DFT results

PtZn$_{2}$O$_{4}$ [Imma] by HSE06 -> computed band gap 2.3 eV
TaAl$_{6}$Lu$_{17}$O$_{36}$ [P1] by r2SCAN -> computed band gap 1.1 eV
Cu$_{2}$CdSnSe$_{4}$ (copper cadmium tin selenide) [I-42m] by LDA -> computed band gap 0.0 eV; vs expt.: band gap = 0.94 eV (stannite, direct)
TaSc$_{16}$Bi$_{15}$S$_{48}$ [R3] by r2SCAN -> computed band gap 0.4 eV
W$_{8}$Cu$_{4}$Y$_{3}$SbO$_{32}$ [C2], without spin polarization by HSE06 -> computed band gap 2.4 eV
AgMg15S16 [I4/mmm] by r2SCANh -> computed band gap 0.8 eV
MoTa$_{7}$Li$_{8}$O$_{24}$ [Cm] by HSE06 -> computed band gap 2.1 eV
TiFeCu$_{6}$Se$_{8}$ [P-42m] by r2SCAN -> computed band gap 0.0 eV
HgBeTe₂ [#122], nonmagnetic calculation by HSEsol -> computed band gap 1.9 eV
ZnCuAgGeTe$_{4}$ [I-4] by an optimally tuned hybrid with spin-orbit coupling -> computed band gap 0.8 eV
AuErBaTe$_{3}$ [Cmcm] by r2SCAN+rVV10 (remark: 4f levels left out) -> computed band gap 0.8 eV
MoTa$_{4}$C$_{4}$ [I4/m] by PBEsol -> computed band gap 0.0 eV
TiSr$_{4}$N$_{4}$ [P-1] by HSE06 -> computed band gap 1.9 eV
Al$_{2}$GaP$_{3}$ [Cc] by B3LYP -> computed band gap 3.0 eV
ZnGeAsP [I212121] by HSE06 -> computed band gap 1.7 eV
Cd$_{5}$OS$_{4}$ [I-4] by HSE06+D3 -> computed band gap 1.8 eV